DFT results

We ran r²SCAN+rVV10 on a shorted capacitor of polar (Pca21) Hf0.5Zr0.5O2 (001) between Mo(110) electrodes (8 cation planes thick, ordered alloy, bcc Mo strained to fit the film, abrupt single-domain model, polarization counted from cubic fluorite, with 1/2 O added for each outermost cation at its top interface, polarized toward the top interface) (remark: not checked against measurements; includes any change in the interface's reconstruction) and found that its energy relative to the stoichiometric interface (O<sub>2</sub> reference at 0 K, uncorrected) is -4.55 eV per O added.